Q: What does ωB97X-D3(BJ) give for the oxidative addition CuI(g) + SiH2Cl2(g) → CuH(SiHCl2)I(g)?
A: The Cu partial charge in the first reactant (Hirshfeld scheme) is 0.36 e, the r(Si-H) for the reacting bond of reactant 2 is 1.47 Å, the Mayer bond order (MBO) of the reactive Si–H bond in the second reactant is 0.94 and the Hirshfeld charge at the Si center of the second reactant is 0.35 e.